Calculated properties

Compound & System & Functional & Remark & Result \\
\hline
ZnO(10-10) (wurtzite, clean surface) & surface Zn atom (bonded to 3 O, and to Cl of the adsorbate; level with the adsorbate-free surface's top heavy atom; Zn-O 1.94 to 2.08 Å, Zn-adsorbate Cl 2.29 Å) beside reacted HCl (split into Cl (on Zn) and H (on O)), coverage 0.75 per nm² & PBEsol ΔSCF on r2SCAN+rVV10 geometries & its lab check passed, but had no case like this; its calibration, in a metal, may not carry over; other products may be lower & Zn 2p3/2 BE (vs. E_vac of the adsorbate-free surface, one-point calibration to experiment) 1026.87 eV \\
Ta(110) (clean surface) & Zn atom (in C2H5Zn; bonded to C, and to 3 Ta of the surface) of reacted ZnEt2 (split into C2H5Zn (on Ta) and C2H5 (on Ta)), coverage 0.81 per nm² & r2SCAN ΔSCF on r2SCAN+rVV10 geometries & its lab check passed, but had no case like this; its calibration, in a metal, may not carry over; other products may be lower & BE(Zn 2p3/2) relative to the Fermi edge with single-line experimental calibration 1021.09 eV \\
partially F-terminated AlN(0001) (three F to every four top Al atoms) & Zn atom (bonded to 2 C, and to F and 2 Al of the surface) of intact adsorbed ZnEt2, coverage 1.00 per nm² & HSE06 ΔSCF on r2SCAN+rVV10 geometries & its lab check passed, but had no case like this; the slab has an unscreened polarization field; the slab's own field lowers the top's lines by roughly 0.55 eV against the substrate's; its calibration, in a metal, may not carry over; at best metastable, as a reacted form is lower; a bond of the surface opens & Zn 2p3/2 BE (vs. E_vac of the adsorbate-free surface, one-point calibration to experiment) 1029.51 eV \\